DFT results

Compound; Symmetry; Case; Theory; Remark; me* [m0]
carbon ditelluride; Pbcn, #60; +0.8% biaxial strain in the (001) plane; DFT (LDA); doubtful; 0.69
CH3F; P21/c, #14; -; r2SCAN+D3(BJ); -; 1.02
Mg5ZnSe3Te3; P3m1, #156; +1.5% biaxial strain in the (11-20) plane; DFT-HSE06; -; 0.19
InGa5Te3Se3; Cm, #8; -; rev-vdW-DF2; -; 0.14
Ca2Ti2S3O3; Fmm2; -; GAM; doubtful; 0.51
NaUO3; Pm-3m; -; DFT-HSE06; -; 1.27
Cs2SnPbSe6; P1, #1; -2% biaxial strain in the (001) plane; DFT-r2SCAN; -; 0.61
CaSbO3; C2/m, #12; -; DFT-r2SCAN; -; 0.43
Mg2CdZnS4; Cm; at 6 GPa; DFT-PBEsol; -; 0.20
CS14; R-3m, #166; -; r2SCAN-L; -; 0.74
zinc molybdate; C2/c, #15; -; DFT (LDA); -; 3.99
tin disulfide; R-3m, #166; +1.5% biaxial strain in the (10-10) plane, other dimensions held; vdW-DF; -; 0.58